DFT results

| crystal | symmetry | system | functional | remark | result |
|---|---|---|---|---|---|
| Ni₃Pt₂Co₂ | #12 | +2.4% uniaxial deformation along [010], cell otherwise fixed | LDA | - | D(E) averaged from about 0.2 eV below to about 0.2 eV above E_F 1.186 states/eV per atom; electron spin polarization in an energy window around E_F -63.34 %; maximum atom-resolved spin moment 1.729 Bohr magnetons |
| D022-type trinickel aluminide | - | - | r²SCAN+SOC | doubtful: the average over energy may be far from the value at the Fermi level itself, and can even change the other way | D(E) averaged from about 0.2 eV below to about 0.2 eV above E_F 1.252 states/eV per atom |
| CdZn | Pm-3m | - | PBEsol+D3(BJ) | - | D(E) averaged from about 0.2 eV below to about 0.2 eV above E_F 0.369 states/eV per atom |
| NiCoZr | #63 | in the TaCoNi lattice | HISS | - | D(E) averaged from about 0.2 eV below to about 0.2 eV above E_F 0.447 states/eV per atom |
| CuPt₇ | #225 | - | HSE12 | - | D(E) averaged from about 0.2 eV below to about 0.2 eV above E_F 0.599 states/eV per atom |
| Mo₃V₂ | #166 | - | r²SCAN+SOC | - | D(E) averaged from about 0.2 eV below to about 0.2 eV above E_F 0.583 states/eV per atom |
| PdMn₂Ti₃ | #123 | - | r²SCAN | doubtful: the average over energy may be far from the value at the Fermi level itself, and can even change the other way | D(E) averaged from about 0.2 eV below to about 0.2 eV above E_F 0.319 states/eV per atom |
| B19 AuTi | - | -1.5% strain applied along the [010] axis | PBEsol+SOC | - | D(E) averaged from about 0.2 eV below to about 0.2 eV above E_F 0.956 states/eV per atom; highest atom-resolved orbital moment m_L in absolute value 0.006 Bohr magnetons |
| IrCu2Al4 | Cmmm | at 4.5 GPa | GGA-PBEsol | - | D(E) averaged from about 0.2 eV below to about 0.2 eV above E_F 0.239 states/eV per atom |
| IrSnSe4 | P2/m | - | rev-vdW-DF2 | - | D(E) averaged from about 0.2 eV below to about 0.2 eV above E_F 0.426 states/eV per atom; G_Hill 29.17 GPa; VRH Young's modulus 74.15 GPa; Poisson's ratio from the Hill-averaged bulk and shear moduli 0.271; polycrystalline longitudinal sound velocity 3.504 km s⁻¹; transverse sound velocity v_t of the polycrystalline aggregate 1.964 km s⁻¹ |
| PdNi3S4 | P-43m | - | r²SCAN | - | D(E) averaged from about 0.2 eV below to about 0.2 eV above E_F 1.002 states/eV per atom |
| Fe₃Ta₂Nb | #123 | - | r²SCAN | - | D(E) averaged from about 0.2 eV below to about 0.2 eV above E_F 0.689 states/eV per atom; electron spin polarization in an energy window around E_F 57.09 %; maximum atom-resolved spin moment 1.697 Bohr magnetons; m_L (most magnetic element) 0.028 Bohr magnetons |
| Al₄Ni₅Mo | #123 | (001) biaxial strain, ε = +1.5% | GGA-PBEsol | - | D(E) averaged from about 0.2 eV below to about 0.2 eV above E_F 0.635 states/eV per atom; strain energy 2.195 meV atom⁻¹; average in-plane normal stress (+ tensile, − compressive) 2.314 GPa |
| MoTiNbS₆ | #156 | (0001) biaxial strain, ε = -1% | optB86b-vdW | doubtful: the average over energy may be far from the value at the Fermi level itself, and can even change the other way | D(E) averaged from about 0.2 eV below to about 0.2 eV above E_F 0.444 states/eV per atom |
| CrMo₅ | #12 | -1% strain applied along the [010] axis | GGA-PBEsol | - | D(E) averaged from about 0.2 eV below to about 0.2 eV above E_F 0.650 states/eV per atom; strain energy 2.003 meV atom⁻¹; uniaxial stress (tension positive) -4.148 GPa |
| Ga₅CoY | #123 | - | HSE | - | D(E) averaged from about 0.2 eV below to about 0.2 eV above E_F 0.200 states/eV per atom |
| TaGeBi | #129 | in the TaGeSb lattice | vdW-DF3-opt2 | - | D(E) averaged from about 0.2 eV below to about 0.2 eV above E_F 0.313 states/eV per atom |
| Sn₂Hg₃S₂Te₃ | #160 | - | r²SCAN | - | D(E) averaged from about 0.2 eV below to about 0.2 eV above E_F 0.309 states/eV per atom |
| AgNi₆Rh | #123 | in the RhNi₆Cu lattice | optPBE-vdW | - | D(E) averaged from about 0.2 eV below to about 0.2 eV above E_F 1.425 states/eV per atom; electron spin polarization in an energy window around E_F -44.14 %; maximum atom-resolved spin moment 0.688 Bohr magnetons |
| Ta6AgAu | Pm-3 | - | SG4 | - | D(E) averaged from about 0.2 eV below to about 0.2 eV above E_F 1.481 states/eV per atom |
| MnRuBr6 | C2/m | -2.4% biaxial strain in the (010) plane | MVS | - | D(E) averaged from about 0.2 eV below to about 0.2 eV above E_F 0.393 states/eV per atom; electron spin polarization in an energy window around E_F -27.36 %; maximum atom-resolved spin moment 4.380 Bohr magnetons |
| CuFeBi | P4/nmm | - | GGA-PBEsol | - | D(E) averaged from about 0.2 eV below to about 0.2 eV above E_F 0.405 states/eV per atom; electron spin polarization in an energy window around E_F -8.71 %; maximum atom-resolved spin moment 2.468 Bohr magnetons; m_L (most magnetic element) 0.116 Bohr magnetons |
| W5Se2 | I4/mmm | - | rev-vdW-DF2 | - | D(E) averaged from about 0.2 eV below to about 0.2 eV above E_F 0.525 states/eV per atom |
| Ti2Pt3 | Immm | - | GGA-PBEsol | - | D(E) averaged from about 0.2 eV below to about 0.2 eV above E_F 0.817 states/eV per atom |
| Hf2Fe2In | P4/mbm | on the lattice of Ti2Fe2In | GGA-PBEsol | - | D(E) averaged from about 0.2 eV below to about 0.2 eV above E_F 0.867 states/eV per atom; electron spin polarization in an energy window around E_F -23.55 %; maximum atom-resolved spin moment 1.215 Bohr magnetons; magnetocrystalline anisotropy energy (positive for an easy axis) 0.042 meV atom⁻¹; MAE density (easy axis if positive) 0.458 MJ/m³; m_L (most magnetic element) 0.057 Bohr magnetons |
| Ni₄LaCaAs₄ | #123 | - | LDA | - | D(E) averaged from about 0.2 eV below to about 0.2 eV above E_F 0.532 states/eV per atom |
| CrW₂NbN₂ | #99 | - | r²SCAN+rVV10 | - | D(E) averaged from about 0.2 eV below to about 0.2 eV above E_F 0.325 states/eV per atom |
| Zn₄Sr₃Si₂ | #12 | (001) biaxial strain, ε = +1.5% | r²SCAN | - | D(E) averaged from about 0.2 eV below to about 0.2 eV above E_F 0.435 states/eV per atom; strain energy 3.153 meV atom⁻¹; average in-plane normal stress (+ tensile, − compressive) 1.543 GPa |
| 1T-titanium(IV) sulfide | - | - | LDA | - | D(E) averaged from about 0.2 eV below to about 0.2 eV above E_F 0.226 states/eV per atom; average Fermi velocity 3.804 10⁵ m/s |
| Ru3Rh2Co2 | R-3m | - | GGA-PBEsol | - | D(E) averaged from about 0.2 eV below to about 0.2 eV above E_F 1.320 states/eV per atom; electron spin polarization in an energy window around E_F -7.99 %; maximum atom-resolved spin moment 1.522 Bohr magnetons |
| SbB₃N₄ | #38 | - | MS2 | - | D(E) averaged from about 0.2 eV below to about 0.2 eV above E_F 0.098 states/eV per atom |
| PdPtMnSi | #216 | at p = 4 GPa | GGA-PBEsol | - | D(E) averaged from about 0.2 eV below to about 0.2 eV above E_F 0.509 states/eV per atom; average Fermi velocity 5.462 10⁵ m/s; electron spin polarization in an energy window around E_F -20.43 %; maximum atom-resolved spin moment 3.519 Bohr magnetons |